DFT results

Calculations on a calcium–tantalum defect pair (CaHf–TaHf) in monoclinic hafnium oxide (charge -2, spin 1/2, about C1 symmetry, nucleus: Ca with 7 O at 2.21 to 2.42 Å, part of the defect, 3.28 Å from the atom with the most spin) with DD-PBE0 on HSE06 geometries yield a quadrupole coupling eQVzz/h of ⁴³Ca of -1.54 MHz and a net spin on the atom (in its Voronoi cell) of 0.001 electrons.